When beryllium on the selenium site (Be<sub>Se</sub>) (site 1 of 2) in γ-InSe (R3m) (sublattice concentration 1/14) is calculated with r2SCAN+D3(BJ), the lattice constant a is 4.043 Å, the length of lattice vector c is 25.08 Å, the mean distance between the dopant and its 3 nearest neighbours is 2.449 Å and the relative variation of the volume per atom is -0.258 %.
We ran BEEF-vdW on a (010)-oriented film of PbO<sub>2</sub> (thickness of about 15 Å, with substitution of the outermost O by Se) and found that its WF is 5.5 eV.
When Au substituting for Cu in PtCuZn3 (C2/c) (1 in 6) is calculated with r2SCAN+SOC (remark: doubtful: it includes the strain energy of another functional's geometry), the substitution energy E<sub>sub</sub> is -0.1 eV.
When a 2D slab of monoclinic Ga<sub>6</sub>Te<sub>2</sub>Se<sub>3</sub>S (Cm) (2 monolayers) is calculated with PET-OMAD-S+D3(BJ) (machine-learned potential), the cleavage energy is 0.5 J m⁻².
When bismuth on the tellurium site (Bi<sub>Te</sub>) in orthorhombic YAsTe (Pnma) (sublattice concentration 1/8) is calculated with r2SCAN+D3(BJ) (remark: doubtful: the cells may differ in a second way, such as a distortion that only some of them made, so their differences needn't come from the stated change), the substitution energy E<sub>sub</sub> is 1.9 eV.
When a neutral nickel antisite on the ruthenium site (Ni<sub>Ru</sub>) in tetragonal RuNi<sub>6</sub>Cu (P4/mmm) (vs. pure elements, 32 atoms/cell) is calculated with DFT-r2SCAN (remark: doubtful: it includes the strain energy of another functional's geometry), the formation energy E<sub>f</sub> is -0.4 eV.
We ran BEEF-vdW on monoclinic Hf<sub>2</sub>ZrTiSe<sub>8</sub> (C2/m) (remark: doubtful: it includes the strain energy of another functional's geometry) and found that its energy of mixing ΔE<sub>mix</sub> (reference states: Hf<sub>3</sub>TiSe<sub>8</sub> and Zr<sub>3</sub>TiSe<sub>8</sub>, both in space group R-3m) is 0.298 meV atom⁻¹.
When tetragonal Zr<sub>2</sub>Ir<sub>3</sub>PtSi<sub>4</sub> (P-4m2) is calculated with DFT-r2SCAN, the D(E) averaged from about 0.4 eV below to about 0.4 eV above E<sub>F</sub> is 0.356 states/eV per atom.